1. rosiaite-type PbSb2O6, (0001) surface plane: band alignment in G0W0 (on r2SCAN's bands) ionisation energy by G0W0 6.71 eV, electron affinity by G0W0 at the most stable face 2.76 eV
2. rhombohedral Th2CN (space group R-3m): r2SCAN volume 18.4 Å³ per atom